Calculated properties

compound; space group; system; measured; functional; remark; result
Mo2Rh3Ag3; Amm2; -; -; r²SCAN; -; "dimensionless electron–phonon coupling λ_el-ph 0.722; electronic mean free path at T = 300 K 2.022 nm"
Ca2Rh3Co2B4; Fmmm; -; -; r²SCAN; -; "dimensionless electron–phonon coupling λ_el-ph 0.459; electronic mean free path at T = 300 K 6.475 nm"
Ti2AlN MAX phase; -; +1.12% shear strain between [0001] and [11-20]; -; r²SCAN; -; "dimensionless electron–phonon coupling λ_el-ph 0.281; electronic mean free path at T = 300 K 8.088 nm"
Cu2Ag; Fd-3m; -; -; r²SCAN; doubtful: two programs disagree under PBEsol; dimensionless electron–phonon coupling λ_el-ph 0.180
AgCuZn2; Pmmn; -; -; GGA-PBEsol; -; "dimensionless electron–phonon coupling λ_el-ph 0.369; electronic mean free path at T = 300 K 14.62 nm"
Au7Rh; Fm-3m; -; -; GGA-PBEsol; -; "dimensionless electron–phonon coupling λ_el-ph 0.241; electronic mean free path at T = 300 K 12.11 nm"
ZnGe; C2/m; -; -; r²SCAN; doubtful: it relaxed to a cell whose proportions differ from the given one's by over 8%; "dimensionless electron–phonon coupling λ_el-ph 0.432; electronic mean free path at T = 300 K 11.12 nm"
AuCu3; Pmmm; -; AuCu3 (ordered, Pm-3m): electron–phonon coupling constant = 0.13 (4.2 K, ordered (annealed) alloy, point-contact lambda derived from spectra, point-contact spectroscopy); r²SCAN; -; "dimensionless electron–phonon coupling λ_el-ph 0.169; electronic mean free path at T = 300 K 30.15 nm"
W2N; Pnnm; -; -; GGA-PBEsol; -; "dimensionless electron–phonon coupling λ_el-ph 0.930; electronic mean free path at T = 300 K 2.861 nm"
LaAu; Cmcm; -; -; r²SCAN; -; "dimensionless electron–phonon coupling λ_el-ph 0.356; electronic mean free path at T = 300 K 7.451 nm"
Pd3Au; Pmm2; -; -; GGA-PBEsol; -; "dimensionless electron–phonon coupling λ_el-ph 0.380; electronic mean free path at T = 300 K 5.487 nm"
RuSi; Pnma; -; -; r²SCAN; -; "dimensionless electron–phonon coupling λ_el-ph 0.387; electronic mean free path at T = 300 K 4.144 nm"
TaNbNi; Ima2; -; -; r²SCAN; -; "dimensionless electron–phonon coupling λ_el-ph 0.653; electronic mean free path at T = 300 K 2.203 nm"
WMo2; Cmcm; -; -; r²SCAN; -; "dimensionless electron–phonon coupling λ_el-ph 0.352; electronic mean free path at T = 300 K 14.39 nm"
WMoSi; Pmmn; -; -; r²SCAN; -; "dimensionless electron–phonon coupling λ_el-ph 0.411; electronic mean free path at T = 300 K 8.085 nm"
TaTiSi4; Amm2; -; -; r²SCAN; -; "dimensionless electron–phonon coupling λ_el-ph 0.524; electronic mean free path at T = 300 K 4.892 nm"
Ti2MoAu; Fm-3m; -; -; r²SCAN; -; "dimensionless electron–phonon coupling λ_el-ph 0.423; electronic mean free path at T = 300 K 4.054 nm"
TiNb2; Fd-3m; on the lattice of TiW2; -; GGA-PBEsol; doubtful; "dimensionless electron–phonon coupling λ_el-ph 1.241; electronic mean free path at T = 300 K 1.223 nm"
Ta3MoCo2; Fmm2; -; -; r²SCAN; -; "dimensionless electron–phonon coupling λ_el-ph 0.608; electronic mean free path at T = 300 K 2.664 nm"
PtNiSi; P3m1; +3.6% uniaxial strain along [1-100], other dimensions held; -; GGA-PBEsol; -; "dimensionless electron–phonon coupling λ_el-ph 0.266; electronic mean free path at T = 300 K 10.39 nm"
Ti2MoSn; Ama2; -; -; r²SCAN; doubtful; "dimensionless electron–phonon coupling λ_el-ph 1.040; electronic mean free path at T = 300 K 0.853 nm"
WMoRh2; Pmmm; -; -; r²SCAN; -; "dimensionless electron–phonon coupling λ_el-ph 0.360; electronic mean free path at T = 300 K 12.36 nm"
PdAuAgIn; Pmmm; on the lattice of PdAuCuIn; -; GGA-PBEsol; -; "dimensionless electron–phonon coupling λ_el-ph 0.234; electronic mean free path at T = 300 K 18.34 nm"
Nb5Mo3; Cmmm; -; -; r²SCAN; -; "dimensionless electron–phonon coupling λ_el-ph 0.521; electronic mean free path at T = 300 K 7.871 nm"